Calculations on Y₃Mn₄ZnAl intermetallic (C2/m) with r2SCAN+rVV10 yield a DOS(E_F) of 0.64 per eV per atom.
Calculations on K2CoAs2 (Cmcm) with r2SCAN+rVV10 yield a DOS(E_F) of 0.278 per eV per atom.
With r2SCAN meta-GGA, we obtain for Ho₆Ir₂Au intermetallic (P6̄) a DOS(E_F) of 0.878 per eV per atom.
Calculations on D03 triiron silicide with r2SCAN meta-GGA yield a DOS(E_F) of 0.689 per eV per atom.
With r2SCAN meta-GGA, we obtain for the manganese gallium arsenide Mn₃GaAs (P4/nmm) a DOS(E_F) of 0.53 per eV per atom.
With r2SCAN meta-GGA, we obtain for PaPtSi (P63/mmc) a DOS(E_F) of 1.012 per eV per atom.
Calculations on Zr₃Pd₂CuGa₃ intermetallic (P6̄2m) with r2SCAN meta-GGA yield a DOS(E_F) of 0.54 per eV per atom.
With r2SCAN+rVV10, we obtain for K2PdBi2 (Cmmm) a DOS(E_F) of 0.446 per eV per atom.